| formula | symmetry | system | method | result |
|---|---|---|---|---|
| Mo2Ta5 | I4/mmm, no. 139 | (101) surface plane, 9.6 Å thin film | HSE | calculated band gap 0.00 eV |
| Rh5Ti4Mg | P4/mmm, no. 123 | (110) surface plane, 8.8 Å thin film | HSE | calculated band gap 0.00 eV |
| TiZrHf2N4 | C2/m, no. 12 | (010) surface plane, 4.7 Å thin film | MACE-MPA-0 (machine-learned potential) | E_surf 2.59 J m-2 |
| Cu5Pd4 | Immm, no. 71 | (001) surface plane, 10.6 Å thin film | HISS | calculated band gap 0.00 eV |
| Mo2WV2 | R-3m, no. 166 | (0001) surface plane, 8.9 Å thin film | r2SCAN+SOC | E_surf 3.26 J m-2 |
| InZn2La2 | P4/mbm, no. 127 | V_{In}⁰ defect, 30-atom supercell, elemental reference states | GGA-PBEsol | formation energy 2.37 eV |
| Pd3IrAs8 | R-3, no. 148 | (0001) surface plane, 10.4 Å thin film | GGA-PBEsol | near-Fermi-level density of states (DOS, window half-width ≈ 0.2 eV) 0.514 states/eV per atom |
| L12 Rh3Nb | - | Si_{Rh} defect, doped with 8.33% silicon | GGA-PBEsol | near-Fermi-level density of states (DOS, window half-width ≈ 0.4 eV) 0.471 states/eV per atom |
| AlIrMn2 | F-43m, no. 216 | (110) surface plane, 8.3 Å thin film | SCAN+rVV10 | near-Fermi-level density of states (DOS, window half-width ≈ 0.2 eV) 0.485 states/eV per atom; spin polarisation in the vicinity of the Fermi level 1.00 %; largest local spin magnetic moment μ_spin 4.128 μ_B |
| Na3N | Pm-3m | - | rMS-RPBEl | near-Fermi-level density of states (DOS, window half-width ≈ 0.4 eV) 0.695 states/eV per atom |
| MnRh5In4 | P4/mmm | (110) surface, 4.5 Å film | HSE03 | near-Fermi-level density of states (DOS, window half-width ≈ 0.2 eV) 0.386 states/eV per atom; spin polarisation in the vicinity of the Fermi level 2.24 %; largest local spin magnetic moment μ_spin 4.270 μ_B |
| Mg2Pb3GeSn2Se8 | C2/m | - | PET-OMat-S (machine-learned potential) | volume per atom 26.5 Å³ per atom |